{"compound": "the reaction CH3OH* + Cl* → CH3O* + HCl* on Ir(111) precovered with 7.8 Cl per nm²", "system": "1.03 nm² cell", "method": "RPBE//rev-vdW-DF2", "remark": "the layer rearranges into a higher form than its reference, and a lower one may exist; the barrier may be too high, as the path starts above the reactants' lowest state; the search may have missed a lower arrangement of the layer", "activation energy Ea (reference: reactants adsorbed separately) [eV]": 1.04, "Ea,rev (from separately adsorbed products) [eV]": 0.53}